r2SCAN+rVV10 run on (Zn, Zr) co-doped layered hexagonal AlN with 8.33% Zn and 8.33% Zr on the cation sites, layers held flat, clamped to the wurtzite phase's (0001) plane at +2% biaxial strain, one quasi-random Al40Zn4Zr4N48 cell finished: average volume per cation = 19.99 Å³, lattice parameter ratio c/a = 1.373, (σ_xx + σ_yy)/2 with z along the plane normal, tensile positive = -15.7 GPa
r2SCAN+rVV10 run on polar orthorhombic (Pca21) Hf0.5Zr0.5O2 with Sr on 6.25% of the cation sites and Nb on 12.5% of the cation sites, stress-free, one quasi-random Hf13Zr13Nb4Sr2O64 cell, uniform polarization reversal with oxygen crossing the cation planes, through Pbcm finished: V_TS per cation = 33.33 Å³, computed band-gap energy (at the transition state) = 3.13 eV
r2SCAN+rVV10 run on wz-Al0.75Sc0.25N:Mg,Zr with 8.33% Mg and 8.33% Zr as percentages of all cation sites, stress-free, one quasi-random Al28Sc12Zr4Mg4N48 cell, lowest unconstrained path found for polarization reversal in 48 formula units finished: V_TS per cation = 22.57 Å³, (c/a)_TS = 1.280, computed band-gap energy (at the transition state) = 1.81 eV
r2SCAN+rVV10 run on polar orthorhombic (Pca21) ZrO2, (011) film at +2% biaxial strain, uniform polarization reversal through the tetragonal structure finished: V_TS per cation = 34.83 Å³, computed band-gap energy (at the transition state) = 4.73 eV
r2SCAN+rVV10 run on tin-doped o-HfO2 (Pbcn), dopant content 6.25% of cation sites, clamped to the polar phase's (001) plane at -2% biaxial strain, in its own lowest orientation, one quasi-random Hf30Sn2O64 cell finished: average volume per cation = 36.06 Å³, (σ_xx + σ_yy)/2 with z along the plane normal, tensile positive = -2.2 GPa
r2SCAN+rVV10 run on wz-AlN:Mg,Si with 16.7% Mg and 16.7% Si as percentages of all cation sites, (0001) film at +3% biaxial strain, one quasi-random Al32Mg8Si8N48 cell, lowest unconstrained path found for polarization reversal in 48 formula units finished: V_TS per cation = 21.87 Å³, (c/a)_TS = 1.527, computed band-gap energy (at the transition state) = 3.16 eV